First-principles data

Task: estimate the r2SCAN result for TiV₂C₂ (Immm, #71).
Answer: 300 K resistivity of 8-nm-wide square nanowires from r2SCAN, corrected for spin-orbit interaction where applicable 22.3 micro-ohm cm, Drude momentum relaxation time of electrons at 300 K in r2SCAN, with any spin-orbit coupling correction included 21.6 fs, phonon contribution to the resistivity at 77 K from Ziman's formula with the r2SCAN functional and any spin-orbit coupling (SOC) correction 1.17 micro-ohm cm, unscreened plasma frequency (r2SCAN, spin-orbit corrected where applicable) 3.65 eV, relative temperature coefficient of the electron-phonon resistivity, d(ln ρ)/dT, at 300 K 0.468 % per K and resistivity anisotropy ρ_max/ρ_min (r2SCAN, with any spin-orbit correction) 3.29

Q: What does r2SCAN give for ordered ScSe₀.₇₅S₀.₂₅ (Cmmm, #65)?
A: The relative spread of the superconducting gap over the Fermi surface (r2SCAN, with any SOC correction) is 76 %, the clean-limit London penetration depth (r2SCAN, with any spin-orbit correction) is 69 nm, the clean-limit coherence length (r2SCAN, with any SOC correction) is 205 nm, the λ⟨ω²⟩ (r2SCAN, with any SOC correction) is 191 meV², the α²F-weighted log-average phonon energy from r2SCAN, including any correction for SOC is 15.3 meV and the depairing current density Jd of the defect-free crystal is 10.4 MA/cm².

Q: What does r2SCAN+rVV10 give for Zn2GeSe4 (I-42m)?
A: The elastic shear modulus is 24 GPa and the Young's modulus E is 62 GPa.

Q: What does Meep, on r2SCAN+rVV10 give for ZnAl₂Si (P4/mmm, #123)?
A: The dense-line contrast of the mask is 93.4 % and the two-pitch best-focus delta of the mask is 19.2 nm.

Q: What does full matrix elements in PBEsol, on HSE06's bands give for ordered Mg₀.₂Cd₀.₈S (I4̄, #82)?
A: The μn computed using full matrix elements is 310 cm²/Vs.

Q: What does r2SCAN give for Hf₃Al₄C₆ (R3̄m, #166)?
A: The lowest principal value of ρe-ph at 300 K from the r2SCAN functional is 23.74 micro-ohm cm.

Q: What does r2SCAN give for a ZnAlBS₄(102) slab (I4̄, #82)?
A: The surface energy per unit area is 0.61 J/m².

Task: estimate the r2SCAN result for a Sr₂Mn₂CuAs₂O₂(107) slab (I4̄m2, #119).
Answer: surface energy per unit area 0.97 J/m²

Q: What does r2SCANh give for PbSb2O6-type CaSb₂O₆ (P3̄1m, #162)?
A: The high-frequency relative permittivity is 3.23, the min ω_opt(Γ) is 145 cm-1 and the wavenumber of the highest vibrational mode at the Brillouin zone center with TO–LO splitting is 726 cm-1.

Task: estimate the r2SCAN result for MgHfPd (P4/nmm, #129).
Answer: ωp,mid/ωp,max (principal values) 1, flat-surface absorptance averaged over the solar spectrum 41 %, light transmittance τv of a layer of thickness 10 nm under daylight illumination 20 %, −Re(ε)/Im(ε) at a wavelength of 633 nm 0.00, spectral reflectance at 633 nm 52 % and reflectance difference between polarizations at 633 nm 11 points

Task: estimate the r2SCAN result for Rb₂Zn₅As₄ (Cmcm, #63).
Answer: lattice thermal conductivity κa at 300 K from r2SCAN BTE calculations 1.64 W/(m K), κph(300 K) parallel to b from the Peierls–Boltzmann equation at the r²SCAN level 1.10 W/(m K), lattice thermal conductivity κL in the c direction at 300 K from the phonon BTE with the r2SCAN functional 1.60 W/(m K), phonon mean free path at 50% cumulative lattice thermal conductivity at 300 K (BTE, r2SCAN) 25.8 nm, isotopically pure average lattice thermal conductivity at 300 K (r2SCAN, BTE) 1.45 W/(m K) and four-phonon contribution to the total scattering rate of heat-carrying phonons at 300 K (BTE, r2SCAN) 7.0 %

Task: estimate the r2SCAN+rVV10 result for LiBe2GaSe4 (I-42m).
Answer: orientation-averaged dn/dp 3.16 10⁻³ per GPa, maximum stress-optic coefficient 15.15 per TPa, maximum M2 (longitudinal acoustic mode) 3.44 10⁻¹⁵ s³/kg and maximum Brillouin figure of merit n⁷p²/(ρv) 94.0 10⁻⁹ m² s/kg